{"formula": "ZrSiC2", "sg": "P3m1, #156", "xc": "HSE06@PBE", "computed VBM–CBM gap [eV]": 1.62}
{"formula": "Pb2TiSnO6", "sg": "I4mm, #107", "case": "-0.8% biaxial strain in the (001) plane", "xc": "DFT-PBEsol", "computed VBM–CBM gap [eV]": 2.45}
{"formula": "HfAuGe", "sg": "P-62m, #189", "case": "at 2 GPa", "xc": "DFT-PBEsol", "computed VBM–CBM gap [eV]": 0.00}
{"formula": "SnBiSbTe4", "case": "sheet", "xc": "WC", "computed VBM–CBM gap [eV]": 0.66}
{"formula": "Mg2ZnO3", "sg": "P-3m1, #164", "case": "+3% biaxial strain in the (0001) plane, other dimensions held", "xc": "PBE+D3(BJ)", "computed VBM–CBM gap [eV]": 2.79}
{"formula": "Mn2PI", "sg": "Cm, #8", "case": "-2% uniaxial strain along [100]", "xc": "hybrid DFT (HSE06)", "computed VBM–CBM gap [eV]": 1.93}
{"formula": "GeSi3O8", "sg": "P321, #150", "case": "+2% biaxial strain in the (0001) plane, other dimensions held", "xc": "HSE06@PBE", "computed VBM–CBM gap [eV]": 6.36}
{"formula": "CaCu3Ru4O12 (calcium copper ruthenate)", "sg": "Im-3, #204", "xc": "LDA+U", "computed VBM–CBM gap [eV]": 0.00}
{"formula": "KScSn2O6", "sg": "Amm2", "xc": "hybrid DFT (HSE06)", "computed VBM–CBM gap [eV]": 3.01}
{"formula": "GaAg", "sg": "Pm-3m", "xc": "DFT (LDA)", "computed VBM–CBM gap [eV]": 0.00}
{"formula": "TaNbC2", "sg": "P-6m2, #187", "case": "-2.4% biaxial strain in the (0001) plane, other dimensions held", "xc": "r2SCAN+SOC", "computed VBM–CBM gap [eV]": 0.00}
{"formula": "cubic perovskite CsHgF3", "xc": "GW (G₀W₀@PBE)", "computed VBM–CBM gap [eV]": 2.23}